We ran r2SCAN+rVV10 on radium yttrium bismuth oxide (Ra2YBiO6) (space group Fm-3m) and found that its energy to give off O2 is 4.85 eV per molecule and its mass that the first step gives off as O2 is 1.9 %.

When cesium lead oxide (Cs4PbO4) (space group Cmcm) is calculated with DFT-r2SCAN (remark: the crystal is unstable), the energy to give off O2 is 1.70 eV per molecule.

We ran DFT-r2SCAN on SrCu2O3 (space group Cmmm) (species: O2) and found that its energy to give off O2 is 3.03 eV per molecule and its mass that the first step gives off as O2 is 3.0 %.

We ran DFT-r2SCAN on rubidium potassium oxide (RbKO2) (space group Pmmn) (remark: the crystal is unstable) and found that its energy to give off O2 is 2.37 eV per molecule.

We ran DFT-r2SCAN on gold actinium oxide (AuAc3O6) (space group P2/m) and found that its energy to give off O2 is 2.33 eV per molecule and its mass that the first step gives off as O2 is 2.5 %.

When Rb3CrO4F (space group I4/mcm) is calculated with DFT-r2SCAN, the energy to give off O2 is 5.57 eV per molecule and the mass that the first step gives off as O2 is 3.6 %.

When sodium osmium oxide (NaOsO3) (space group R-3c) (species: O2) is calculated with DFT-r2SCAN, the energy to give off O2 is 3.55 eV per molecule and the mass that the first step gives off as O2 is 10.2 %.

When K3MnO4 (potassium hypomanganate) (space group I-42m) is calculated with r2SCAN+U (remark: the crystal is unstable), the energy to give off O2 is 3.86 eV per molecule.

We ran r2SCAN+U on sodium terbium manganese oxide (Na23Tb3Mn10O36) (space group P1) (species: O2) and found that its energy to give off O2 is 4.89 eV per molecule and its mass that the first step gives off as O2 is 3.8 %.

We ran r2SCAN+rVV10 on (NO2)BiF6 (space group Cmmm) and found that its energy to give off O2 is 1.87 eV per molecule and its mass that the first step gives off as O2 is 8.7 %.

We ran r2SCAN+U on cesium cobalt oxide (Cs2CoO3) (space group Cmce) and found that its energy to give off O2 is 2.53 eV per molecule and its mass that the first step gives off as O2 is 2.1 %.

When strontium magnesium rhenium oxide (Sr2MgReO6) (space group I4/m) is calculated with DFT-r2SCAN, the energy to give off O2 is 6.23 eV per molecule and the mass that the first step gives off as O2 is 10.0 %.

When double perovskite Ba2ScTaO6 is calculated with DFT-r2SCAN, the energy to give off O2 is 11.17 eV per molecule and the mass that the first step gives off as O2 is 8.0 %.

When radium silver oxide (RaAgO2) (space group P4/mmm) is calculated with DFT-r2SCAN, the energy to give off O2 is 1.24 eV per molecule and the mass that the first step gives off as O2 is 1.5 %.